Simulation summary

Al0.25Ga0.75N with Si3N4 films on its polar faces, N atom (bonded to 2 H at 1.03 to 1.04 Å, 1 Si at 1.79 Å and 1 Ga at 1.99 Å; bonded to the added H; 1.2 Å into the amorphous Si3N4 from the interface at the metal face (0001) of Al0.25Ga0.75N) at interstitial H (charge +1; 1.8 Å into the amorphous Si3N4 from the interface at the metal face (0001) of Al0.25Ga0.75N) in a stack | PBEsol ΔSCF on HSE06 geometries (remark: atoms' shifts narrowly missed their lab check; one small model of the interface; includes a wider rearrangement of the stack; a bond of the stack has broken) | final-state contribution to the N 1s core-level shift relative to the same atom without the defect: 0.54 eV